orthorhombic V₅Zn [Cmmm] / r2SCAN / average QTAIM charge of V: 0.10 e / average QTAIM charge of Zn: -0.51 e
orthorhombic Hf₃Zn₂Ga₂ [Immm] / r2SCAN / plasma frequency ω_p: 4.49 eV / RMS Fermi velocity: 5.17 ×10⁵ m/s / ρλ: 13.7 ×10⁻¹⁶ Ω m² / minimum plasma energy ħω_p: 2.87 eV / maximum Drude plasma frequency: 6.33 eV / product of bulk resistivity and mean free path (ρ_0λ) along the optimal axis: 7.50 ×10⁻¹⁶ Ω m²
orthorhombic Mg₅CuAu₆ [Immm] / r2SCAN / 400–700 nm absorption cross section per volume of a sphere in water in the small-particle limit: 11 μm²/μm³ / 700–1350 nm absorption cross section per volume of a sphere in water in the small-particle limit: 2.3 μm²/μm³
trigonal Rb₃Ag₂HgCl₉ [P3̄m1] / r2SCAN+rVV10 / volume: 27 Å³/atom